formula & space group & system & method & result & measured \\
\hline
K2MgC2O6 & R-3m, no. 166 & - & HSE06+D3 & formation energy -2.05 eV per atom & - \\
PtSr & P6_3/mmc, no. 194 & - & DFT-r2SCAN & density 8.53 g/cm³; energy above competing phases -25 meV/atom; cohesive energy 4.63 eV/atom; states at Fermi level 0.33 per eV per atom & - \\
CdTa(BF4)F6 & P21/c & - & DFT-r2SCAN & volume 13.2 Å³ per atom & - \\
Eu2AsSe & P4/mmm, no. 123 & - & r2SCAN+rVV10 & volume 27.5 Å³ per atom & - \\
NdNi2Sb2 & P4/nmm & (101) surface & RPBE & adsorption energy of C by RPBE 2.80 eV & - \\
MgPbGe2Cl14 (0001) & P-31c, no. 163 & against: Si & DD-RSH-CAM, with the vacuum from r2SCAN+rVV10 & ionisation energy by DD-RSH-CAM 10.44 eV; electron affinity by DD-RSH-CAM 5.42 eV & - \\
rhombohedral CrCl3 & - & - & r2SCAN+rVV10 & density 2.98 g/cm³; energy above competing phases -301 meV/atom; cohesive energy 3.51 eV/atom & CrCl3 (hexagonal): density = 2.87 g/cm³ (298 K); CrCl3 (phase not stated): cohesive energy = 3.19 eV per atom (heats of formation) \\
Cd2EuSb2 & P-3m1, no. 164 & - & r2SCAN+rVV10 & density 7.04 g/cm³; energy above competing phases -48 meV/atom; cohesive energy 2.75 eV/atom; states at Fermi level 0.07 per eV per atom & - \\